Computed values

Formula	Symmetry	System	Method	Calculated band gap [eV]
monoclinic La2YScO6 (010) surface	Cm, no. 8	thickness t = 5.6 Å	DFT (LDA)	2.59